First-principles data

Within TASK, interstitial Cu atom in the vicinity of the a-Al$_{2}$O$_{3}$/a-InGaZn$_{4}$O$_{7}$ interface (1.8 Å into the amorphous Al2O3 from interface 1, bonded to 4 O at charge +3, bonded to 4 O at charge +1) (remark: one site in one model; not converged with the cell's size; the same calculation in HSE06 missed its lab check) is found to have a defect level (+2/+1) above E$_{V}$ of a-InGaZn$_{4}$O$_{7}$ of 1.41 eV.
V_O–N complex near the a-HfO$_{2}$/a-InGaZn$_{4}$O$_{7}$ interface (2.7 Å into the amorphous InGaZn4O7 from interface 1) was studied in HSE (remark: one site in one model; the glass itself may hold the carrier; the defect moves or rebonds away from this site; includes a wider rearrangement of the stack; an unsure charge correction; its depth differs with its charge; this method missed its lab check), where its defect level (+4/0) above E$_{V}$ of a-InGaZn$_{4}$O$_{7}$ equals 2.20 eV and its defect level (+4/-1) above E$_{V}$ of a-InGaZn$_{4}$O$_{7}$ equals 2.15 eV.